Simulation summary

rhombohedral ScAsO3 (space group R3m)
functional: PET-MAD-S 1.6 (machine-learned potential)
remark: without LO-TO splitting
highest-frequency Γ mode without LO–TO splitting: 736 cm⁻¹

trigonal Ca2Au2PBi (space group P3m1), at 4 GPa
functional: HSE06
remark: without LO-TO splitting
highest-frequency Γ mode without LO–TO splitting: 236 cm⁻¹

BrCl (space group Cmcm), +1% biaxial strain in the (100) plane, other dimensions held
functional: PBEsol+D4
remark: doubtful: it relaxed to a cell whose proportions differ from the given one's by over 8%; without LO-TO splitting
highest-frequency Γ mode without LO–TO splitting: 283 cm⁻¹

tetragonal Li4OBr2 (space group I4/mmm), +2.25% uniaxial strain along [110]
functional: HSE06
remark: without LO-TO splitting
highest-frequency Γ mode without LO–TO splitting: 543 cm⁻¹

monoclinic SnGeSi6 (space group Pm)
functional: PBEsol
remark: without LO-TO splitting
highest-frequency Γ mode without LO–TO splitting: 492 cm⁻¹

monoclinic Ca2Ga3Al (space group Cm)
functional: PBEsol
remark: without LO-TO splitting
highest-frequency Γ mode without LO–TO splitting: 291 cm⁻¹

orthorhombic Li2SiS3 (space group Cmc21), at 2 GPa
functional: r2SCAN
remark: without LO-TO splitting
highest-frequency Γ mode without LO–TO splitting: 605 cm⁻¹

tetragonal BaSr3Hf4O12 (space group P4/mmm)
functional: PBEsol
remark: without LO-TO splitting
highest-frequency Γ mode without LO–TO splitting: 798 cm⁻¹